Calculations on BaPd$_{2}$Sn$_{2}$ (#12) (uniaxial [100] strain of +1.6%) with r²SCAN+SOC yield a density of states within about 0.2 eV of the Fermi level of 0.515 states/eV per atom.

Calculations on ordered Mg$_{0.5}$Zn$_{0.5}$Te (#115) (+1.5% (100) biaxial strain) with LDA yield a volume of 29.9 Å³/atom.

With HISS, we obtain for ordered Sn$_{0.6}$Si$_{0.3}$Ge$_{0.1}$ (#160) a calculated band gap of 0.45 eV.

With MACE-MPA-0 (machine-learned potential), we obtain for BaSrB2S5 (P1) a formation energy of -1.19 eV/atom.

Calculations on Sc$_{2}$AlN$_{3}$ (#47) with r2SCAN yield a hole mass (harmonic mean over directions) of 0.350 m_e, a shear modulus (Hill average) of 171.3 GPa, a Young's modulus (Hill average) of 409.6 GPa, a Poisson's ratio (Hill average) of 0.196 and a longitudinal speed of sound in a polycrystal of 10.40 km/s.

With EV93, we obtain for CaLa$_{2}$TiO$_{6}$ (#146) a calculated smallest direct gap of 3.730 eV.

Calculations on Ag$_{2}$Ga$_{2}$SSe$_{3}$ (#5) (+1.6% (001) biaxial strain) with PBEsol yield a lowest optical phonon at the zone centre (negative if imaginary) of 29.28 cm⁻¹.

With r2SCAN, we obtain for Y$_{2}$ZrScP$_{2}$ (#71) a longest distance from Sc to its first shell of neighbours of 2.851 Å.